Computed values

AuSc2NpO8 (C2/m) by DFT (r2SCAN) -> mean Bader charge on gold atoms 1.26 e, mean Bader charge on scandium atoms 2.14 e, mean Bader charge on neptunium atoms 2.97 e, mean Bader charge on oxygen atoms -1.06 e
NH₄BH₄ (Pma2) by r²SCAN+rVV10 -> mean Bader charge on nitrogen atoms -1.15 e, mean Bader charge on hydrogen atoms -0.08 e, mean Bader charge on boron atoms 1.79 e
MgCu5Al2 (P4/mmm) by DFT (r2SCAN) -> mean Bader charge on magnesium atoms 1.59 e, mean Bader charge on copper atoms -0.82 e, mean Bader charge on aluminum atoms 1.26 e
PuOsB4 (Pbam) by DFT (r2SCAN) -> mean Bader charge on plutonium atoms 1.54 e, mean Bader charge on osmium atoms -0.03 e, mean Bader charge on boron atoms -0.38 e
Ba₂PtZn₃Ge₄ (P-4m2) by DFT (r2SCAN) -> mean Bader charge on barium atoms 1.24 e, mean Bader charge on platinum atoms -0.97 e, mean Bader charge on zinc atoms 0.08 e, mean Bader charge on germanium atoms -0.44 e
VSb₃(PO₄)₄ (Pm) by r²SCAN+U -> mean Bader charge on vanadium atoms 2.06 e, mean Bader charge on antimony atoms 2.14 e, mean Bader charge on phosphorus atoms 3.87 e, mean Bader charge on oxygen atoms -1.50 e
La₂IrPd₃Ga₄ (P-4m2) by DFT (r2SCAN) -> mean Bader charge on lanthanum atoms 1.62 e, mean Bader charge on iridium atoms -1.16 e, mean Bader charge on palladium atoms -0.96 e, mean Bader charge on gallium atoms 0.20 e
Ag₉GaS₆ (P1) by DFT (r2SCAN) -> mean Bader charge on silver atoms 0.38 e, mean Bader charge on gallium atoms 1.32 e, mean Bader charge on sulfur atoms -0.79 e
CdSe (Pmmn) by r²SCAN+rVV10 -> mean Bader charge on cadmium atoms 0.82 e, mean Bader charge on selenium atoms -0.82 e
TiTaFe₂ (P4/mmm) by DFT (r2SCAN) -> mean Bader charge on titanium atoms 1.27 e, mean Bader charge on tantalum atoms 0.83 e, mean Bader charge on iron atoms -1.05 e
Sr₂AgGa₃ (Fmmm) by DFT (r2SCAN) -> mean Bader charge on strontium atoms 1.38 e, mean Bader charge on silver atoms -0.79 e, mean Bader charge on gallium atoms -0.66 e
AlGeSe (R-3m) by r²SCAN+rVV10 -> mean Bader charge on aluminum atoms 2.06 e, mean Bader charge on germanium atoms -0.57 e, mean Bader charge on selenium atoms -1.49 e
TlAg₂PtBr₈ (P-1) by r²SCAN+rVV10 -> mean Bader charge on thallium atoms 0.83 e, mean Bader charge on silver atoms 0.55 e, mean Bader charge on platinum atoms 0.65 e, mean Bader charge on bromine atoms -0.32 e
TaCo₄Pd (F-43m) by DFT (r2SCAN) -> mean Bader charge on tantalum atoms 1.32 e, mean Bader charge on cobalt atoms -0.18 e, mean Bader charge on palladium atoms -0.62 e
PbWO₄I (C2/m) by r²SCAN+rVV10 -> mean Bader charge on lead atoms 1.53 e, mean Bader charge on tungsten atoms 2.93 e, mean Bader charge on oxygen atoms -1.12 e, mean Bader charge on iodine atoms 0.03 e
Ba₂Cr₃As₂O₂ (I4/mmm) by DFT (r2SCAN) -> mean Bader charge on barium atoms 1.41 e, mean Bader charge on chromium atoms 0.95 e, mean Bader charge on arsenic atoms -1.43 e, mean Bader charge on oxygen atoms -1.40 e
LaPt₂As₂ (I4/mmm) by DFT (r2SCAN) -> mean Bader charge on lanthanum atoms 1.71 e, mean Bader charge on platinum atoms -0.78 e, mean Bader charge on arsenic atoms -0.07 e
spinel CdAl₂S₄ by DFT (r2SCAN) -> mean Bader charge on cadmium atoms 0.94 e, mean Bader charge on aluminum atoms 2.36 e, mean Bader charge on sulfur atoms -1.42 e
C₉H₁₁ClFNPd (P-1) by r²SCAN+rVV10 -> mean Bader charge on nitrogen atoms -1.01 e, mean Bader charge on hydrogen atoms 0.06 e, mean Bader charge on palladium atoms 0.55 e, mean Bader charge on carbon atoms 0.12 e, mean Bader charge on chlorine atoms -0.55 e, mean Bader charge on fluorine atoms -0.70 e
BaIrAl₄ (Pmma) by DFT (r2SCAN) -> mean Bader charge on barium atoms 1.15 e, mean Bader charge on iridium atoms -5.11 e, mean Bader charge on aluminum atoms 0.99 e
NiPdPtAl (Pmmm) by DFT (r2SCAN) -> mean Bader charge on nickel atoms 0.11 e, mean Bader charge on palladium atoms -0.74 e, mean Bader charge on platinum atoms -1.41 e, mean Bader charge on aluminum atoms 2.04 e
TlAgTcCl₆ (P-31c) by r²SCAN+rVV10 -> mean Bader charge on thallium atoms 0.80 e, mean Bader charge on silver atoms 0.65 e, mean Bader charge on technetium atoms 1.72 e, mean Bader charge on chlorine atoms -0.53 e
Cu₂RhSe₂S (C2/m) by DFT (r2SCAN) -> mean Bader charge on copper atoms 0.47 e, mean Bader charge on rhodium atoms 0.43 e, mean Bader charge on selenium atoms -0.42 e, mean Bader charge on sulfur atoms -0.53 e
TaPt3 (P63/mmc) by DFT (r2SCAN) -> mean Bader charge on tantalum atoms 1.84 e, mean Bader charge on platinum atoms -0.61 e
Y₂ScGa₂ (P4/mbm) by DFT (r2SCAN) -> mean Bader charge on yttrium atoms 1.48 e, mean Bader charge on scandium atoms 0.92 e, mean Bader charge on gallium atoms -1.94 e
Cs₃Ca₂H₇ (I4/mmm) by DFT (r2SCAN) -> mean Bader charge on cesium atoms 0.76 e, mean Bader charge on calcium atoms 1.51 e, mean Bader charge on hydrogen atoms -0.76 e
ABW-type LiZnPO₄·H₂O by DFT (r2SCAN) -> mean Bader charge on lithium atoms 0.90 e, mean Bader charge on zinc atoms 1.39 e, mean Bader charge on hydrogen atoms 0.62 e, mean Bader charge on phosphorus atoms 3.88 e, mean Bader charge on oxygen atoms -1.48 e
Mg₅Pd₆Al (Immm) by DFT (r2SCAN) -> mean Bader charge on magnesium atoms 1.59 e, mean Bader charge on palladium atoms -1.60 e, mean Bader charge on aluminum atoms 1.64 e
BaLaPd8B2 (P6/mmm) by DFT (r2SCAN) -> mean Bader charge on barium atoms 1.24 e, mean Bader charge on lanthanum atoms 1.67 e, mean Bader charge on palladium atoms -0.39 e, mean Bader charge on boron atoms 0.09 e
Rb₂AgAsCl₆ (Fm-3m) by r²SCAN+rVV10 -> mean Bader charge on rubidium atoms 0.89 e, mean Bader charge on silver atoms 0.66 e, mean Bader charge on arsenic atoms 1.32 e, mean Bader charge on chlorine atoms -0.63 e
Sc₂CuGa₃ (Pmm2) by DFT (r2SCAN) -> mean Bader charge on scandium atoms 1.49 e, mean Bader charge on copper atoms -0.73 e, mean Bader charge on gallium atoms -0.75 e
LaPtGe (P-6m2) by DFT (r2SCAN) -> mean Bader charge on lanthanum atoms 1.66 e, mean Bader charge on platinum atoms -1.29 e, mean Bader charge on germanium atoms -0.37 e